Computed values

Within PBEsol, the neutral point defect Ag_i in Ag16Ca6N (space group Im-3m, no. 229) (46-atom simulation cell, with respect to the elemental phases) is found to have an energy of formation of 2.05 eV.